According to rev-vdW-DF2, Cs2RbKH4 in P4/mmm (remark: doubtful: the cell and its end members may not have kept one structure) has a ΔE$_{mix}$ vs. Pm$\bar{3}$m Rb$_3$KH$_4$ and Pm$\bar{3}$m Cs$_3$KH$_4$ of 20.41 meV/atom.